First-principles data

amorphous InGaZnO4 (cooled at 270 K/ps), Ga atom (bonded to 5 O; to 4 O without the defect; 3.24 Å from the defect) at interstitial H (charge -1; as a hydroxyl; nearest metals Zn at 2.3 Å, In at 2.5 Å, In at 2.6 Å, In at 2.7 Å and In at 2.9 Å) | LAK on r2SCAN geometries (remark: such values missed their lab check; a learned potential made the glass; metals trap two of the electrons, and in HSE06 such forms are almost never as stable as charge +1) | nuclear quadrupole coupling constant C_Q of ⁷¹Ga -23.3 MHz